Simulation summary

With PBEsol ΔSCF on r2SCAN+rVV10 geometries, we obtain for a C atom (bonded to 2 C and F; one of 2 alike) of intact adsorbed hexafluorobutadiene on bare monoclinic HfO2(-111) (coverage 0.76 per nm²) (remark: its lab check passed, but had no case like this; at best metastable, as a reacted form is lower) a C 1s binding energy (referenced to the vacuum level of the adsorbate-free surface, calibrated to one measured line) of 292.25 eV.
With PBEsol ΔSCF on r2SCAN+rVV10 geometries, we obtain for a C atom (in a molecule with no bond to the surface; bonded to 3 H and N; one of 6 alike) of intact adsorbed SiH(NMe2)3 on α-cristobalite SiO$_2$ (101) with a trimethylsiloxy grafting density of 2.4 nm⁻² and a surface OH density of 2.4 nm⁻² (coverage = 0.61/nm2) (remark: its lab check passed, but had no case like this; one of several forms of this termination) a C 1s binding energy (referenced to the vacuum level of the adsorbate-free surface, calibrated to one measured line) of 290.24 eV.
Calculations on a C atom (in C5H2F6O2; bonded to O and 2 C, and to Si of the surface) of reacted hexafluoroacetylacetone (enol) (inserted into a surface Si-Si bond) on Si(100)-(2×1) with every dimer capped by one NH$_2$ and one H, the NH$_2$ groups aligned on one side of the row (coverage = 0.85/nm2) with r2SCAN ΔSCF on r2SCAN+rVV10 geometries (remark: its lab check passed, but had no case like this; other products may be lower) yield a C 1s binding energy (referenced to the vacuum level of the adsorbate-free surface, calibrated to one measured line) of 291.05 eV.
With PBEsol ΔSCF on r2SCAN+rVV10 geometries, we obtain for a C atom (in CO; bonded to O, and to W of the surface) of the adsorbed product of the step W(CO)5* → W(CO)4* + CO* (earlier: W(CO)6 dissociates at its bond to CO) on W(110) (clean surface) (coverage = 0.88/nm2) (remark: its lab check passed, but had no case like this; the product may have lower forms) a BE(C 1s) relative to the Fermi edge with single-line experimental calibration of 285.37 eV.